Simulation summary

1. Fe3Pd3Pt2 (Pmmm): r²SCAN+SOC Pt orbital moment for magnetization along the c axis 0.119 μ_B, Pt orbital moment for magnetization along the b axis 0.103 μ_B
2. Y$_2$Mn$_2$Ni$_{15}$ (R-3m, rhombohedral): r²SCAN+SOC Y orbital moment for magnetization along the c axis -0.007 μ_B, Mn orbital moment for magnetization along the c axis 0.015 μ_B, orbital contribution to the Y magnetic moment with spins oriented along the a axis -0.004 μ_B, orbital contribution to the Mn magnetic moment with spins oriented along the a axis 0.015 μ_B
3. Ba$_2$CaZn$_2$ (P4/mbm, tetragonal): r2SCAN atomic volume 36.9 Å^3/atom
4. Y$_4$Pt$_2$Ag (R-3m, rhombohedral): r2SCAN platinum electric field gradient (V$_{zz}$) 1.15 ×10²¹ V/m², quadrupole asymmetry parameter for platinum 0.00
5. YbTaF$_7$ (P2$_1$/m, monoclinic): r²SCAN shifted to the HSE06 gap+SOC direct optical absorption coefficient α at λ = 589 nm 0.00 per μm, ideal solar cell efficiency for a 0.5 μm thick absorber with direct absorption only 20.4 %
6. Na$_3$Au$_2$Sn$_4$ (C2/m, monoclinic), Mössbauer signal from 197Au nuclei: r2SCAN quadrupole splitting ΔE$_Q$ of Au 4.14 mm/s, gold electric field gradient (V$_{zz}$) 39.0 ×10²¹ V/m², quadrupole asymmetry parameter for gold 0.08
7. Tl$_2$B$_{12}$H$_{12}$ (Fm-3, cubic), calculated at 300 K: r2SCAN phonon frequency below which 50% of the heat is carried 21 cm-1, phonon frequency below which 90% of the heat is carried 49 cm-1
8. I4/mmm In(101) on P-62m TaN(10-10): r²SCAN+rVV10 work of separation W$_{sep}$ 2.18 J/m2, shortest nearest-neighbor distance across the interface 2.35 angstrom, work function difference (In minus TaN) -0.75 eV
9. CaMn$_2$AsO$_4$ (C2, monoclinic): r²SCAN+U largest magnetic moment from the spin density integrated over an atomic sphere 4.07 μ_B, energy difference E$_{non}$-AM − E$_{AM}$ between the most stable non-altermagnetic and altermagnetic orders -17 meV per magnetic atom
10. FePdAu (I4mm, tetragonal): r2SCAN gold electric field gradient (V$_{zz}$) 3.46 ×10²¹ V/m², quadrupole asymmetry parameter for gold 0.00, unsigned quadrupole coupling constant (QCC) of Au 45.8 MHz, highest NQR transition frequency for Au 22.9 MHz
11. C$_{19}$H$_{16}$CrO$_3$Si (P-1, triclinic): r²SCAN+rVV10 average H Bader charge 0.04 e, average C Bader charge -0.06 e
12. La3PtAg (C2/m): r2SCAN platinum electric field gradient (V$_{zz}$) -25.0 ×10²¹ V/m², quadrupole asymmetry parameter for platinum 0.48
13. Ge2SeS (Pmc21, #26), Nd dopant on a Ge site, on the 2a site, fractional coordinates 0, 0.11, 0: HSE06 (remark: 4f levels left out) ε(+/-) − E$_v$ 1.14 eV, E$_c$ − ε(+/-) 0.42 eV
14. As$_2$Te$_2$Se (R-3m, rhombohedral): r²SCAN+SOC (remark: The undoped crystal's own electrons and holes change the coefficient by 10 μV/K or more up to 10¹⁸ per cm³ at 600 K and up to 10¹⁹ at 900 K, and the second set's often at heavier doping and lower temperature too. Those values, of which some even have their sign reversed, hang on the gap, and on giving electrons and holes the same relaxation time. r2SCAN usually makes a gap too narrow. HSE06 gives these bands a gap of 0.61 eV) S (undoped, 900 K) -74 uV/K
15. Al0.8125Ga0.1875Sb/InAs0.6875Sb0.3125 on InAs0.6875Sb0.3125(001): HSE06+SOC valence band step from InAs$_{0.6875}$Sb$_{0.3125}$ to Al$_{0.8125}$Ga$_{0.1875}$Sb -0.005 eV, calculated band gap of InAs$_{0.6875}$Sb$_{0.3125}$ 0.073 eV
16. Fd-3m ZnAl2S4(100) on I23 Bi12GeO20(100): r²SCAN+rVV10 work of separation W$_{sep}$ 1.14 J/m2, interface dipole potential 1.43 eV